First-principles data

Crystal	Space group	System	Theory	Remark	Result
zirconium diboride	P6/mmm	niobium impurity atoms dissolved, chemical-potential range limited by precipitation of the pure elements or by vacancies forming spontaneously, without other compounds as competing phases	PBEsol on r2SCAN geometries	not checked against measurements; may not be converged with the cell's size; this route is in doubt	equilibrium activation energy for diffusion by the interstitial mechanism, relative to its most stable site (Zr-rich limit) 13.79 eV; equilibrium activation energy for diffusion by the interstitial mechanism, relative to its most stable site (B-rich limit) 17.04 eV
zirconium disilicide	Cmcm	copper impurity atoms dissolved, chemical-potential range limited by precipitation of the pure elements or by vacancies forming spontaneously, without other compounds as competing phases	r²SCAN	not checked against measurements	equilibrium activation energy for diffusion by the interstitial mechanism, relative to its most stable site (Zr-rich limit) 3.64 eV; equilibrium activation energy for diffusion by the interstitial mechanism, relative to its most stable site (Si-rich limit) 2.85 eV